HSE06 predicts that orthorhombic Am2 Fr2 K1 O14 Si4 (space group Cmmm) has a calculated single-spin-channel band gap of 5.22 eV.